Computed values

S [P3_121, no. 152], substitutional Se, 1 in 27 / GGA-PBE / lattice constant a 5.144 Å / lattice constant c 4.428 Å / mean distance from the doped site to its 2 nearest neighbours 2.231 Å / change in volume per atom -0.048 %
TiHfC [R3m, no. 160], (11-20) surface, 7.9 Å film / LDA (remark: doubtful: it includes the strain energy of another functional's geometry) / surface energy 3.13 J/m²
Pb2STe [R-3m, no. 166] / PET-OMat-S (machine-learned potential) / formation energy -0.46 eV per atom
Si4Ge3Sn [Cm, no. 8] / GGA-PBEsol / calculated gap between filled and empty levels 0.000 eV
HgTe, slab cut parallel to the (110) plane, about 7 Å thick, with Se for the outermost Te / HSE06@PBE / calculated smallest direct gap 0.981 eV
Zr [Fm-3m, no. 225], (001) surface, 11.2 Å film / LDA / work function 4.18 eV [measured: Zr (P63/mmc): work function 4.1 eV (thermionic emission)]
1T-HfS2, 2D slab, 2 layers / HSE06@PBE / calculated smallest direct gap 3.072 eV
NbTa2Si6 [C222, no. 21], (001) surface, 19.7 Å film / LDA (remark: doubtful: it includes the strain energy of another functional's geometry) / surface energy 2.75 J/m²